Calculated properties

AlGa (Amm2), 3:3 superlattice by WC => N(E) within ~0.4 eV of EF 0.390 states/eV per atom
CoIr2PdSi2Ge2 (Pm), 1:1 superlattice by PBEsol => N(E) within ~0.4 eV of EF 0.350 states/eV per atom
SrCaMg2Cu4 (P4/mmm), 1:1 superlattice by revTPSS => N(E) within ~0.4 eV of EF 0.437 states/eV per atom
PdPtZn2O4 (R-3m), 1 + 1 superlattice by PBEsol => N(E) within ~0.4 eV of EF 0.612 states/eV per atom
Sr2Cu2AlGaN2 (P2_1/m), 2:2 superlattice by PBEsol => N(E) within ~0.4 eV of EF 0.285 states/eV per atom
Y2SnGe (C2/m), 4:4 superlattice by r²SCAN+D3(BJ) => N(E) within ~0.4 eV of EF 0.486 states/eV per atom
TiNbMoCu (Pmmm), 2:2 superlattice by LDA => N(E) within ~0.4 eV of EF 0.883 states/eV per atom
RhIn2 (Fm-3m) by MS0 => N(E) within ~0.4 eV of EF 0.492 states/eV per atom
Cr3Si-type Nb3Si by MVS => N(E) within ~0.4 eV of EF 1.066 states/eV per atom
Ag2AuIn (P3m1) by r2SCAN => N(E) within ~0.4 eV of EF 0.241 states/eV per atom
Sr2CuO3 (Immm) by r²SCAN+rVV10 => N(E) within ~0.4 eV of EF 0.122 states/eV per atom
Co4PdPtNi6 (P3m1), 1:1 superlattice by PBEsol+SOC => N(E) within ~0.4 eV of EF 1.286 states/eV per atom, highest spin magnetic moment among all atomic sites 1.773 μB, magnitude of the largest atomic orbital magnetic moment 0.086 μB